First-principles data

The (001) surface plane of Th2InGe2 [P4/mbm] was studied in RPBE, where its RPBE energy of CH4 fragments coadsorbed on neighboring sites equals -0.59 eV.

The (10-12) surface plane of LaCuSn [P63/mmc] was studied in RPBE, where its RPBE energy of CH4 fragments coadsorbed on neighboring sites equals 0.28 eV.

The (210) surface of YbPdSb [Pnma] was studied in RPBE, where its RPBE energy of CH4 fragments coadsorbed on neighboring sites equals 1.38 eV.

The (001) surface of GdZrSb [I4/mmm] was studied in RPBE, where its RPBE energy of CH4 fragments coadsorbed on neighboring sites equals 0.54 eV.

Within RPBE, the (100) surface plane of Ni2SbTe2 [Amm2] (remark: on the Te side of (100), next to Te) is found to have a RPBE energy of CH4 fragments coadsorbed on neighboring sites of 2.40 eV.

The (111) surface of RhCu6Au [Fm-3m] was studied in RPBE, where its RPBE energy of CH4 fragments coadsorbed on neighboring sites equals 0.62 eV.

Within RPBE, the (001) surface plane of La2Sb [I4/mmm] (remark: on (001), nearest to La) is found to have a RPBE energy of CH4 fragments coadsorbed on neighboring sites of 0.44 eV.

Within RPBE, the (010) surface plane of LaPt2Si [Cmcm] (remark: on (010), nearest to Pt) is found to have a RPBE energy of CH4 fragments coadsorbed on neighboring sites of -0.03 eV.

Within RPBE, the (010) surface plane of Pd4SbP [Cmc21] is found to have a RPBE energy of CH4 fragments coadsorbed on neighboring sites of 1.37 eV.

The (111) surface plane of half-Heusler NiZnSb was studied in RPBE, where its RPBE energy of CH4 fragments coadsorbed on neighboring sites equals 0.61 eV.

The (210) surface plane of Heusler Co2MnGe was studied in RPBE, where its RPBE energy of CH4 fragments coadsorbed on neighboring sites equals -0.14 eV.

The (201) surface plane of Zr2Ir2In [P4/mbm] was studied in RPBE, where its RPBE energy of CH4 fragments coadsorbed on neighboring sites equals 0.08 eV.

Within RPBE, the (112) surface of LaNiGa3 [I4mm] is found to have a RPBE energy of CH4 fragments coadsorbed on neighboring sites of 0.45 eV.

Within RPBE, the (001) surface plane of Tb2Ni2PbSb [P-4m2] is found to have a RPBE energy of CH4 fragments coadsorbed on neighboring sites of 0.85 eV.

The (111) surface plane of YPdCu4 [F-43m] was studied in RPBE, where its RPBE energy of CH4 fragments coadsorbed on neighboring sites equals 0.87 eV.

The (11-21) surface plane of NiRhGe [P-62m] was studied in RPBE (remark: on the NiGe side of (11−21), nearest to Ni), where its RPBE energy of CH4 fragments coadsorbed on neighboring sites equals 0.43 eV.